Simulation summary

DFT-r2SCAN predicts that AgHgPO4 (space group Fdd2, orthorhombic) has a C11 of 92.0 GPa, a C12 of 115 GPa, a C13 of 56.6 GPa, a C22 of 238 GPa, a C23 of 90.3 GPa and a C33 of 55.0 GPa. DFT-r2SCAN predicts that TaFe2B2 (space group I4/mmm, tetragonal) has a C11 of 375 GPa, a C12 of 257 GPa, a C13 of 107 GPa, a C33 of 491 GPa, a C44 of 176 GPa and a C66 of 256 GPa. DFT-r2SCAN gives YZnGa (space group P63/mmc, hexagonal) a C11 of 186 GPa, a C12 of 40.2 GPa, a C13 of 48.0 GPa, a C33 of 102 GPa and a C44 of 69.6 GPa. DFT-r2SCAN predicts that Ho6Ni2Sn (space group Immm, orthorhombic) has a C11 of 99.6 GPa, a C12 of 36.9 GPa, a C13 of 53.1 GPa, a C22 of 97.1 GPa, a C23 of 43.9 GPa and a C33 of 99.5 GPa. DFT-r2SCAN gives Ni2MnS4 (space group Imma, orthorhombic) a C11 of 140 GPa, a C12 of 45.7 GPa, a C13 of 52.0 GPa, a C22 of 152 GPa, a C23 of 63.3 GPa and a C33 of 132 GPa. r2SCAN+rVV10 gives Sn2AsSe (space group R-3m, rhombohedral) a C11 of 91.8 GPa, a C12 of 50.0 GPa, a C13 of 53.0 GPa, a C33 of 89.7 GPa, a C44 of 24.2 GPa and a C14 of 5.9 GPa. DFT-r2SCAN gives BaPtV2O8 (space group C2/m) a C46 of -9.8 GPa. r2SCAN+rVV10 gives BaSeS3 (space group P21/m, monoclinic) a C11 of 67.9 GPa, a C12 of 20.2 GPa, a C13 of 13.0 GPa, a C22 of 65.2 GPa, a C23 of 19.2 GPa and a C33 of 37.6 GPa. r2SCAN+rVV10 predicts that C20H16N4O16Yb2 (space group P-1) has a C11 of 54.9 GPa, a C12 of 23.4 GPa, a C13 of 26.6 GPa, a C22 of 62.4 GPa, a C23 of 22.6 GPa and a C33 of 53.6 GPa. r2SCAN+rVV10 gives Bi3Sb2Te2 (space group C2/m, monoclinic) a C46 of 8.2 GPa. DFT-r2SCAN gives SrCa2LaS4 (space group P2/m, monoclinic) a C11 of 114 GPa, a C12 of 34.3 GPa, a C13 of 41.3 GPa, a C22 of 114 GPa, a C23 of 44.6 GPa and a C33 of 104 GPa. DFT-r2SCAN predicts that Zr4GaGe3 (space group Pm) has a C44 of 129 GPa, a C55 of 75.3 GPa, a C66 of 52.0 GPa, a C15 of -3.7 GPa, a C25 of 2.8 GPa and a C35 of 5.4 GPa.